Computed values

Al incorporated on the Mn sublattice in L21 MnCo$_{2}$Ge (25% Al) was studied in r2SCAN, where its density of states within about 0.4 eV of the Fermi level equals 0.341 states/eV per atom, its spin polarisation near the Fermi level equals 47.28 %, its net spin moment of the cell equals 16.24 μB and its largest spin moment on one atom equals 3.263 μB.

Within WC, Ta substituting for Mo (site 2 of 2) in NaMoO2 (P-1) (1 in 8) is found to have a density of states within about 0.4 eV of the Fermi level of 0.158 states/eV per atom.

Within r2SCAN, tetragonal SnPb (I-4m2) is found to have a density of states within about 0.4 eV of the Fermi level of 0.512 states/eV per atom and an energy of mixing from Sn and Pb in the I41/amd structure of 27.10 meV/atom.

Within LDA, Rb substituting for Ba in BaAuGe (P63/mmc) (25% Rb) is found to have a density of states within about 0.4 eV of the Fermi level of 0.722 states/eV per atom.

Within HSE06, the neutral Cu self-interstitial in orthorhombic La$_{4}$Pt$_{3}$Cu (Pmm2) (32-atom cell) is found to have a density of states within about 0.4 eV of the Fermi level of 0.639 states/eV per atom.

Within r²SCAN+D3(BJ), trigonal VPt$_{2}$Se$_{6}$ (P-31m) is found to have a density of states within about 0.4 eV of the Fermi level of 0.514 states/eV per atom, a spin polarisation near the Fermi level of 60.91 % and a largest spin moment on one atom of 1.689 μB.

As incorporated on the Nb sublattice in cubic perovskite BaNbO$_{3}$ (1 in 7) was studied in HSE06, where its density of states within about 0.4 eV of the Fermi level equals 0.151 states/eV per atom.

A neutral Ga vacancy in Ca2Pd3Ga (R-3m) (24-atom cell) was studied in r2SCAN, where its density of states within about 0.4 eV of the Fermi level equals 0.355 states/eV per atom.

Sn incorporated on the Mg sublattice (site 2 of 3) in orthorhombic Mg$_{5}$Sb (Cmmm) (1 in 30) was studied in HSE12s, where its density of states within about 0.4 eV of the Fermi level equals 0.366 states/eV per atom.

W incorporated on the Rh sublattice (12-fold site) in hexagonal Rh$_{2}$Al$_{5}$ (P6$_{3}$/mmc) (1 in 8) was studied in PBEsol, where its density of states within about 0.4 eV of the Fermi level equals 0.312 states/eV per atom.

Within HSE03, a neutral Ir vacancy in Mg5IrPt4 (P4/mmm) (40-atom cell) is found to have a density of states within about 0.4 eV of the Fermi level of 0.252 states/eV per atom.

Ge incorporated on the Sn sublattice in tetragonal CdSn$_{2}$Te$_{3}$ (I4/mmm) (1 in 10) was studied in LDA, where its density of states within about 0.4 eV of the Fermi level equals 0.226 states/eV per atom.

Within PBEsol, Ta incorporated on the Cr sublattice in A15 Cr$_{3}$Si (1 in 24) is found to have a density of states within about 0.4 eV of the Fermi level of 0.669 states/eV per atom.

A neutral vacancy on the Ga sublattice in hexagonal Zr$_{10}$Ga$_{3}$Bi$_{3}$ (P-62m) (32-atom cell) was studied in HSE06, where its density of states within about 0.4 eV of the Fermi level equals 0.547 states/eV per atom.

Within PBEsol, cubic Hf$_{2}$Ru$_{6}$C (Fm-3m) is found to have a density of states within about 0.4 eV of the Fermi level of 1.016 states/eV per atom.

tetragonal La$_{2}$TiZnAs$_{2}$O$_{2}$ (P-4m2) was studied in HSEsol, where its density of states within about 0.4 eV of the Fermi level equals 0.351 states/eV per atom.

Within r²SCAN+D3(BJ), monoclinic AlB$_{7}$N$_{4}$P$_{4}$ (Cm) is found to have a density of states within about 0.4 eV of the Fermi level of 0.062 states/eV per atom.

Within PBEsol, Mn substituting for Fe (next to 4 Fe and 4 Si) in Fe3Si (Fm-3m) (4.17% Mn) (remark: doubtful) is found to have a density of states within about 0.4 eV of the Fermi level of 0.887 states/eV per atom, a spin polarisation near the Fermi level of 28.73 %, a net spin moment of the cell of 32.56 μB and a largest spin moment on one atom of 2.479 μB.

Within r2SCAN, MoPd6In (P4/mmm) is found to have a density of states within about 0.4 eV of the Fermi level of 0.531 states/eV per atom, a spin polarisation near the Fermi level of 39.38 % and a largest spin moment on one atom of 0.999 μB.

A neutral Cr vacancy (site 2 of 2) in Cr2NbMoN4 (P3m1) (32-atom cell) was studied in vdW-DF2, where its density of states within about 0.4 eV of the Fermi level equals 0.503 states/eV per atom, its spin polarisation near the Fermi level equals -5.62 %, its net spin moment of the cell equals 2.995 μB and its largest spin moment on one atom equals 0.955 μB.

As incorporated on the Si sublattice (next to 3 Co and 1 Ni) in rhombohedral TaCoNiSi$_{3}$ (R3m) (1 in 12) was studied in PBEsol, where its density of states within about 0.4 eV of the Fermi level equals 0.350 states/eV per atom.

Within HISS, orthorhombic Sc$_{2}$Mn$_{3}$Zn$_{2}$Cd$_{2}$ (Fmm2) is found to have a density of states within about 0.4 eV of the Fermi level of 0.397 states/eV per atom.

Mn incorporated on the Co sublattice (site 7 of 7) in trigonal Fe$_{5}$Co$_{7}$ (P3m1) (14.3% Mn) was studied in r2SCAN, where its density of states within about 0.4 eV of the Fermi level equals 0.912 states/eV per atom, its spin polarisation near the Fermi level equals -69.13 %, its net spin moment of the cell equals 28.29 μB and its largest spin moment on one atom equals 3.439 μB.

Within PBEsol, Ir substituting for Pt (next to 3 Pt and 3 Te) in mitrofanovite Pt3Te4 (R-3m) (16.7% Ir) is found to have a density of states within about 0.4 eV of the Fermi level of 0.392 states/eV per atom.